The (0001) facet of rhombohedral AgYS<sub>2</sub> (R-3m) was studied in r2SCAN (remark: may be polar), where its surface energy γ equals 1.34 J/m^2.

Within r2SCAN, the (0001) facet of trigonal Ta<sub>2</sub>Cr<sub>2</sub>S<sub>7</sub> (P3) (remark: on the Ta side of (0001), next to Ta) is found to have an activation barrier E<sub>a</sub> for dissociative adsorption of CH<sub>4</sub>(g) calculated with the r2SCAN functional of 0.17 eV, an activation barrier E<sub>a</sub> for CH<sub>4</sub>(ads) dissociation calculated with the r2SCAN functional of 0.52 eV, a transition-state (TS) energy for CH<sub>4</sub> splitting at the r2SCAN level of 0.17 eV and a dissociative chemisorption energy of CH<sub>4</sub> with fragments on neighbouring sites at the r²SCAN level of -1.16 eV.

Within r2SCAN, monoclinic Ir<sub>2</sub>Mo (P2<sub>1</sub>/m) is found to have an average volume per atom of 14.5 Å^3/atom.

Within r2SCAN, orthorhombic TaTi<sub>2</sub>LiN<sub>4</sub> (Pmma) is found to have a heat of formation of -1.61 eV per atom.

A neutral V<sub>S</sub> center in rhombohedral Mg<sub>9</sub>Ge<sub>2</sub>S<sub>8</sub> (R3m) was studied in r2SCAN, where its vacancy-induced change in total magnetic moment equals 0.00 μB.

triclinic Cd<sub>6</sub>Cs<sub>4</sub>S<sub>9</sub> (P1) was studied in r2SCANh, where its computed minimum vertical gap between the valence and conduction bands equals 2.86 eV, its calculated density equals 4.37 g/cm3 and its energy above the lowest-energy combination of other phases equals 33 meV per atom.

The (100) surface of Mg3Hf4Co4Cu3Sb7 (Imm2) (no spin) was studied in r2SCAN, where its surface energy γ equals 1.44 J/m^2.

monoclinic PaTe<sub>3</sub> (P2<sub>1</sub>/m) was studied in vdW-DF-cx, where its magnetic moment per atom equals 0.00 μB per atom.

Within r2SCAN+rVV10, cubic Sn<sub>2</sub>Zn<sub>3</sub>Ge<sub>5</sub>P<sub>6</sub> (I-43m) is found to have a heat of formation of -0.19 eV per atom.

The (115) facet of orthorhombic CuMg<sub>2</sub> (Fddd) was studied in r2SCAN, where its surface energy γ equals 1.09 J/m^2.

Within r2SCAN, CaAs2O6 (P-31m) is found to have an E<sub>ST</sub> (hole) of 0.90 eV and a self-trapped hole level depth of 2.21 eV.

NbFeSn (F-43m) was studied in r2SCAN, where its average volume per atom equals 18.3 Å^3/atom.